{"formula": "Na/Al co-doped zinc-blende ZnO (8.33% Na and 8.33% Al, as fractions of cation sites)", "case": "fully relaxed Zn40Na4Al4O48 supercell, one special quasi-random structure", "xc": "r2SCAN+rVV10", "effective coordination number of Zn": 3.9, "mean bond length of Zn [Å]": 1.964, "effective coordination number of Al": 3.9, "mean bond length of Al [Å]": 1.786, "effective coordination number of Na": 4.0, "mean bond length of Na [Å]": 2.178}